Compound & Symmetry & Case & Method & Computed VBM–CBM gap [eV] \\
\hline
InOCl & #59 & - & SG4 & 2.5 \\
Mn$_{2}$PtGe & #123 & -3.6% uniaxial strain along [100] & HSE & 0.0 \\
Co$_{2}$Ge$_{2}$STe$_{3}$ & #160 & - & HSE & 0.0 \\
CdHg$_{3}$S$_{3}$Te & #31 & - & HSE & 0.7 \\